Calculated properties

Formula; Space group; Case; Theory; Remark; Formation energy E_f [eV]
CoRuMgSi; F-43m; neutral Si antisite on the Mg site, 32-atom supercell, referenced to the pure elements; DFT (PBEsol); -; -2.29
BaMo6Te6; P-6; neutral Mo vacancy (site 1 of 2), 26-atom cell, from the pure elements; optB88-vdW; doubtful: it includes the strain energy of another functional's geometry; 1.95